compound & case & theory & remark & kinetic energy of the reflected argon atom [eV] & retained energy fraction of reflected Ar [%] & angle between the outgoing direction of the reflected Ar and the surface normal [°] & scattering angle of reflected Ar relative to the incident direction [°] \\
\hline
initially clean buckled-dimer Si(100)-p(2×2) with 8.5 F atoms added per nm² & one impact of a neutral 25 eV Ar atom, perpendicular incidence, path 0.78 Å from F lying 1.4 Å above the top and 0.24 Å from Si lying 0.1 Å below the top, slab temperature 0 K & r2SCAN molecular dynamics & not checked against measurements; one trajectory, not a mean & 0.24 & 0.9 & 3 & 177 \\
reconstructed adsorbate-free β-Si3N4(0001) & one impact of a neutral 35 eV Ar atom, impacting along the normal, with in-plane distances of 1.78 Å from N (0.8 Å below the surface top) and 0.46 Å from Si (1.9 Å below the surface top), at 0 K & r2SCAN molecular dynamics & not checked against measurements; one trajectory, not a mean & 3.90 & 11.1 & 8 & 172 \\
HfO2(-111) (monoclinic, clean surface) & one impact of a neutral 50 eV Ar atom, incidence angle 30° to the normal, impact parameters 0.55 Å (Hf, 1.2 Å below the top) and 1.68 Å (O, 0.6 Å below the top), 0 K & r2SCAN molecular dynamics & not checked against measurements; one trajectory, not a mean & 23.87 & 47.7 & 34 & 126 \\
α-cristobalite SiO2 (101) with 4.9 Q3 silanols/nm², after 2.5 HF/nm² was added & one impact of a neutral 50 eV Ar atom, impacting along the normal, with in-plane distances of 1.30 Å from O (1.1 Å below the surface top) and 0.26 Å from Si (2.1 Å below the surface top), at 0 K & r2SCAN molecular dynamics & not checked against measurements; one trajectory, not a mean & 1.06 & 2.1 & 36 & 144 \\
uncovered W(110) substrate & one impact of a neutral 50 eV Ar atom, θ_i = 55° from the normal, impact parameters b_1 = 1.26 Å and b_2 = 1.01 Å (both top-layer W), T_s = 0 K & r2SCAN molecular dynamics & one trajectory, not a mean & 38.83 & 77.7 & 35 & 91 \\
(10-10) face of GaN with no adsorbed species & one impact of a neutral 15 eV Ar atom, impacting along the normal, in-plane distances 1.79 Å from the uppermost N and 1.80 Å from Ga 0.3 Å below the top, at 0 K & r2SCAN molecular dynamics & not checked against measurements; one trajectory, not a mean & 4.19 & 27.9 & 12 & 168 \\